{"compound": "monoclinic La3FeCu intermetallic", "space_group": "C2/m, monoclinic", "method": "r²SCAN", "average volume per atom [Å³/atom]": 27.9}
{"compound": "orthorhombic Zr(SO4)2·4H2O", "space_group": "Fddd, orthorhombic", "method": "r2SCAN+rVV10", "average volume per atom [Å³/atom]": 8.9}